copper gallium sulfide (101) covered by calcium monophosphide (10-10)
functional: r2SCAN+rVV10 with HSE06 band edges
Ev(CaP) - Ev(CuGaS2): 0.229 eV
Ec(CaP) - Ec(CuGaS2): -0.928 eV

germanium nitride (10-10) covered by calcium sulfide (100)
functional: r2SCAN+rVV10 with HSE06 band edges
Ev(CaS) - Ev(Ge3N4): 0.870 eV
Ec(CaS) - Ec(Ge3N4): 0.443 eV

gallium phosphide (110) on SrN6(001)
functional: r2SCAN+rVV10
W_sep: 0.569 J/m^2
minimum interfacial distance: 2.09 angstrom
interfacial dipole energy: 0.112 eV

β-Al0.25In0.25Ga1.5O3–β-(In0.125Ga0.875)2O3 heterointerface grown on β-Ga2O3(001)
functional: a dielectric-dependent hybrid with spin–orbit coupling
Ec(β-(In0.125Ga0.875)2O3) - Ec(β-Al0.25In0.25Ga1.5O3): -0.164 eV
calculated band gap Eg of β-Al0.25In0.25Ga1.5O3: 5.04 eV
calculated band gap Eg of β-(In0.125Ga0.875)2O3: 4.86 eV

silicon(110) covered by potassium iodide (100), lattice match 2
functional: r2SCAN+rVV10 with HSE06 band edges
Ev(KI) - Ev(Si): -1.68 eV
Ec(KI) - Ec(Si): 1.92 eV

Bi2SeS2 [R-3m], (0001) facet
functional: r2SCAN+D4
ionization potential (IP): 6.44 eV

indium arsenide–gallium antimonide heterointerface grown on GaSb(001)
functional: HSE06 with spin–orbit coupling
Ec(GaSb) - Ec(InAs): 0.881 eV
Ev(InAs) - Ev(GaSb): -0.555 eV
calculated band gap Eg of InAs: 0.263 eV
calculated band gap Eg of GaSb: 0.589 eV
experimental value: the interface of GaSb with InAs: conduction band offset = 0.92 eV (in size), valence band offset = 0.51 eV (GaSb's edge is the higher, 300 K, from measured broken-gap overlap plus InAs gap)

RbTmO2(10-14) on silicon(111)
functional: r2SCAN+rVV10
minimum interfacial distance: 1.73 angstrom